Simulation summary

crystal & space group & method & E_vac − E_VBM [eV] \\
\hline
SrMo₃O₁₀(1 0 0) surface & P2₁/c & DFT (r2SCAN) & 7.8 \\